Simulation summary

We ran r2SCAN on CaP3Pd4 (P4/mmm) and found that its total magnetic moment per atom is 0.00 μB per atom. When Mo15N16 (Cm) is calculated with r2SCAN, the total magnetic moment per atom is 0.00 μB per atom. When IrNiTi (P6_3/mmc) is calculated with r2SCAN, the total magnetic moment per atom is 0.00 μB per atom. When Co9Si2Sm (I4_1/amd) is calculated with r2SCAN (remark: 4f moments left out), the total magnetic moment per atom is 1.07 μB per atom. As measured, it has a saturation moment per atom of 0.717 μB. We ran r²SCAN+rVV10 on NiSb15Si16Te48 (R3) (remark: the magnetic order is undecided) and found that its total magnetic moment per atom is 0.03 μB per atom. When B2CLa (R-3m) is calculated with r2SCAN, the total magnetic moment per atom is 0.00 μB per atom. We ran HSE06+D3 on BeCdTe2 (I-42d) and found that its total magnetic moment per atom is 0.00 μB per atom. When Pd12Cu6Sn (R-3) is calculated with r2SCAN, the total magnetic moment per atom is 0.00 μB per atom. When O20Sn7Ti3 (Cmmm) is calculated with HSE06, the total magnetic moment per atom is 0.00 μB per atom. We ran r²SCAN+U on Li5Mn2Ni3O10 (P-1) and found that its total magnetic moment per atom is 0.05 μB per atom. We ran optB86b-vdW on rhombohedral neodymium oxyfluoride (remark: 4f moments left out) and found that its total magnetic moment per atom is 0.00 μB per atom. When N6ScY5 (C2/m) is calculated with r²SCAN+rVV10, the total magnetic moment per atom is 0.00 μB per atom.